{"compound": "monoclinic zirconia", "space_group": "P21/c", "system": "vacancy on the oxygen sublattice paired with a carbon substitutional on oxygen, -2 charge state, on the oxygen site with 4 zirconium neighbors between 2.15 and 2.27 Å", "method": "r²SCAN", "Bader charge of Zr (one atom 1.7 Å from the defect's centre) [e]": 2.29, "Bader charge of Zr (one atom 1.8 Å from the defect's centre) [e]": 2.32, "Bader charge of O (one atom 2.8 Å from the defect's centre) [e]": -1.33, "Bader charge of Zr (one atom 2.9 Å from the defect's centre, the lower in value of 2 sorts there) [e]": 2.03, "Bader charge of Zr (one atom 2.9 Å from the defect's centre, the higher in value of 2 sorts there) [e]": 2.49, "Bader charge of O (one atom 2.9 Å from the defect's centre, the lower in value of 2 sorts there) [e]": -1.38}
{"compound": "HfZrO4", "space_group": "Pc", "system": "vacancy of O, polar orthorhombic phase, Hf and Zr in alternate (001) planes, charge 0, on the O site with 2 Hf at 2.12 to 2.24 Å and 2 Zr at 2.15 to 2.26 Å, atom: Zr with 6 O at 2.05 to 2.24 Å, 2.1 Å from the defect", "method": "r²SCAN", "remark": "the vacancy's electrons may be shared out unevenly", "Bader charge of Zr (ground state) [e]": 2.07, "change in the Bader charge of Zr (from the perfect crystal) [e]": -0.60}
{"compound": "hydroxyl-terminated α-Al2O3(0001) at a bridging OH coverage of 15.3 nm⁻²", "system": "Zr atom (in Cl2Zr; bonded to 2 Cl, and to 4 O of the surface) of the adsorbed product of the step O-H* + O-ZrCl3* → (O)2ZrCl2* + HCl (earlier: ZrCl4 binds at O-H and loses Cl as HCl), adsorbate coverage of 0.73 per nm²", "method": "r2SCAN on r2SCAN+rVV10 geometries", "remark": "the product may have lower forms", "Bader charge of Zr (ground state) [e]": 2.53, "Bader charge of Zr (with the core hole, counting its charge) [e]": 2.54, "adsorbate's gain of Bader electrons with the core hole (which overstates the charge transfer)": 0.62}
{"compound": "interstitially incorporated Zr in amorphous Ta4N5", "system": "initial guess: largest voids, structure relaxed, mean across sites", "method": "r²SCAN", "remark": "a learned potential made the glass", "Bader charge of Zr (at rest) [e]": 1.97, "Bader volume of Zr (at rest) [Å³]": 11.9, "magnetic moment of Zr (at rest) [μB]": 0.0, "distance from Zr to its nearest atom (at rest) [Å]": 2.16}
{"compound": "TiSi2", "space_group": "Fddd", "system": "Zr on Ti's site at the stacking fault on (001), with a shift of 1/4[110], axes b < a < c", "method": "r²SCAN", "Bader charge of Zr (on the site nearest the fault plane) [e]": 1.30, "distance from Zr to its nearest atom (on the site nearest the fault plane) [Å]": 2.631, "Bader charge of Zr (far from the fault) [e]": 1.29, "distance from Zr to its nearest atom (far from the fault) [Å]": 2.623, "relaxation volume (far from the fault) [Å³]": 8.1}
{"compound": "one Zr atom on free-standing monolayer h-BN with a six-atom hole (one ring)", "system": "as adsorbed", "method": "r2SCAN+rVV10", "Bader charge of Zr [e]": 1.64, "Hirshfeld moment of Zr [μB]": 1.38, "net spin moment [μB]": 2, "shortest Zr-N distance [Å]": 2.41}
{"compound": "m-phase ZrO2(010) film between TiN(001) contacts with 5.5 added oxygen atoms per square nanometer", "system": "Zr atom (bonded to 8 O at 2.00 to 2.63 Å; bonded to the added O; 3.4 Å into the monoclinic ZrO2(010) from the electrode's outer plane) at interstitial O (1.8 Å into the monoclinic ZrO2(010) from the electrode's outer plane) in a stack", "method": "r²SCAN", "remark": "one small model of the interface; includes a wider rearrangement of the stack", "Bader charge of Zr (ground state) [e]": 2.67, "gain of electrons on the atom with a core hole (in the bands within about 1 eV of the Fermi level)": 0.33}
{"compound": "amorphous ZrO2 between Pt(111) electrodes", "system": "Zr atom (bonded to 6 O at 2.00 to 2.27 Å; 3.9 Å into the amorphous ZrO2 from the electrode's outer plane) in a stack", "method": "r²SCAN", "remark": "one small model of the interface", "Bader charge of Zr (ground state) [e]": 2.67, "gain of electrons on the atom with a core hole (in the bands within about 1 eV of the Fermi level)": 0.14}
{"compound": "dehydrated amorphous SiO2 with strained, exposed Si sites and 1.4 free OH/nm²", "system": "Zr atom (in C9H24N3Zr; bonded to 3 N, and to 3 O of the surface) of reacted Zr(NEtMe)4 (split into C9H24N3Zr (on O and Si) and C3H8N (on Si)), adsorbate coverage of 0.69 per nm²", "method": "r2SCAN on r2SCAN+rVV10 geometries", "remark": "one small patch, and a learned potential made the glass; the surface is metastable, as it has a lower form; other products may be lower", "Bader charge of Zr (ground state) [e]": 2.47, "Bader charge of Zr (with the core hole, counting its charge) [e]": 2.41, "adsorbate's gain of Bader electrons with the core hole (which overstates the charge transfer)": 0.31}
{"compound": "bare TiN(100)", "system": "Zr atom (bonded to 3 N and 5 C, and to N of the surface) of intact adsorbed ZrCp(NMe2)3, coverage 0.86 per nm²", "method": "r2SCAN on r2SCAN+rVV10 geometries", "Bader charge of Zr (ground state) [e]": 2.16, "Bader charge of Zr (with the core hole, counting its charge) [e]": 1.77, "adsorbate's gain of Bader electrons with the core hole (which overstates the charge transfer)": 1.19}
{"compound": "m-hafnium oxide", "system": "native oxygen interstitial paired with a zirconium substitutional on hafnium, charge +2, atom: Zr with 7 O at 2.05 to 2.41 Å, part of the defect", "method": "r²SCAN", "Bader charge of Zr (ground state) [e]": 2.66}
{"compound": "zircon-type ZrSiO4", "system": "zirconium–oxygen divacancy, charge -2, atom: Zr with 7 O at 1.98 to 2.44 Å, 2.3 Å from the defect", "method": "r²SCAN", "Bader charge of Zr (ground state) [e]": 2.73, "change in the Bader charge of Zr (from the perfect crystal) [e]": -0.02}